First-principles data

atomic N on the Ta(110) surface, 1.6 N atoms/nm², most stable site by rev-vdW-DF2 → maximum displacement of the host atoms 0.36 angstrom, deformation energy E_def of the host lattice 0.60 eV
subsurface oxygen occupying an interstitial position in Ir(111), the most weakly bound atom of an adsorbed layer of 10.3 O atoms/nm² (6 per cell), with the others left on the surface, most stable site 2.15 to 4.3 Å deep by rev-vdW-DF2 → magnitude of the largest host-atom displacement from all O in the simulation cell 0.48 angstrom, host deformation energy E_def (per cell, all O atoms combined) 2.79 eV
interstitial silicon just below the aluminum-terminated (110) surface of Al3Ta, 1.4 Si atoms/nm², most stable site 2.15 to 5 Å deep by rev-vdW-DF2 (remark: metastable, as a structure with a displaced host atom lies over 1 eV lower) → maximum displacement of the host atoms 1.11 angstrom, deformation energy E_def of the host lattice 3.62 eV
transition state for diffusion of N into the stepped Mo(321) surface, 1.8 N atoms/nm², between its most stable site on the surface and that up to 2.15 Å deep by rev-vdW-DF2 → maximum displacement of the host atoms 0.50 angstrom, deformation energy E_def of the host lattice 1.39 eV
interstitial F in the subsurface of Si-terminated C54-TiSi2(111), axes a < b < c, the most weakly bound atom of an adsorbed layer of 4.4 F atoms/nm² (3 per cell), with the others left on the surface, most stable site up to 2.15 Å deep by rev-vdW-DF2 (remark: the clean surface is partly reconstructed) → magnitude of the largest host-atom displacement from all F in the simulation cell 0.84 angstrom, host deformation energy E_def (per cell, all F atoms combined) 1.97 eV
activated complex for hydrogen diffusion into the scandium-terminated (010) face of ScSi, axes c < a < b, 1.7 H atoms/nm², between its most stable site up to 2.15 Å deep and that 2.15 to 4.3 Å deep by rev-vdW-DF2 (remark: run without spin, though it may be magnetic) → maximum displacement of the host atoms 0.15 angstrom, deformation energy E_def of the host lattice 0.12 eV
subsurface H interstitial in NiSi(111) (Ni/Si termination), axes b < a < c, 1.3 H atoms/nm², most stable site up to 2.15 Å deep by rev-vdW-DF2 → maximum displacement of the host atoms 0.28 angstrom, deformation energy E_def of the host lattice 0.20 eV
transition state for H diffusion into Ru(10-10), 1.4 H atoms/nm², between its most stable site on the surface and that up to 2.15 Å deep by rev-vdW-DF2 → maximum displacement of the host atoms 0.22 angstrom, deformation energy E_def of the host lattice 0.39 eV
subsurface C interstitial in CoAl(110) (Al/Co termination), 1.5 C atoms/nm², most stable site 2.15 to 4.3 Å deep by rev-vdW-DF2 (remark: a whole plane shifted sideways, so it may depend on the slab's size) → maximum displacement of the host atoms 0.67 angstrom, deformation energy E_def of the host lattice 1.74 eV
transition state for F diffusion into Rh(111), 1.8 F atoms/nm², between its most stable site on the surface and that 2.15 to 4.3 Å deep by rev-vdW-DF2 (remark: the saddle leads to a state with a displaced host atom) → maximum displacement of the host atoms 0.94 angstrom, deformation energy E_def of the host lattice 3.90 eV
subsurface interstitial H under the Co/Si-terminated CoSi2(110) surface, 1.2 H atoms/nm², most stable site 2.15 to 4.3 Å deep by rev-vdW-DF2 → maximum displacement of the host atoms 0.21 angstrom, deformation energy E_def of the host lattice 0.21 eV
atomic H on the ferromagnetic Co(0001) surface, 2.1 H atoms/nm², most stable site by rev-vdW-DF2 → maximum displacement of the host atoms 0.02 angstrom, deformation energy E_def of the host lattice 0.01 eV
interstitial O in the subsurface of Al-terminated θ-CuAl2(001), the most weakly bound atom of an adsorbed layer of 9.6 O atoms/nm² (7 per cell), with the others left on the surface, most stable site up to 2.15 Å deep by rev-vdW-DF2 (remark: the layer reconstructs the surface, and other reconstructions may be lower; a host atom moved far off its site) → magnitude of the largest host-atom displacement from all O in the simulation cell 1.70 angstrom, host deformation energy E_def (per cell, all O atoms combined) 3.43 eV
subsurface interstitial N under the Si-terminated MnP-type RhSi(011) surface, axes b < a < c, 1.3 N atoms/nm², most stable site 2.15 to 4.3 Å deep by rev-vdW-DF2 (remark: a whole plane shifted sideways, so it may depend on the slab's size) → maximum displacement of the host atoms 0.67 angstrom, deformation energy E_def of the host lattice 1.66 eV
subsurface interstitial F under the Al-terminated γ-TiAl(110) surface, indices of the four-atom cell, 1.5 F atoms/nm², most stable site up to 2.15 Å deep by rev-vdW-DF2 → maximum displacement of the host atoms 0.40 angstrom, deformation energy E_def of the host lattice 0.88 eV
atomic chlorine on Pt(111), 2.1 Cl atoms/nm², most stable site by rev-vdW-DF2 → maximum displacement of the host atoms 0.09 angstrom, deformation energy E_def of the host lattice 0.15 eV